Simulation summary

| crystal | space group | theory | ΔHf [eV atom⁻¹] |
|---|---|---|---|
| NbTa5 | Cmmm | PET-OMAD-S (machine-learned potential) | 0.0 |
| TaNbN2 | I41/amd | MACE-MPA-0 (machine-learned potential) | -0.9 |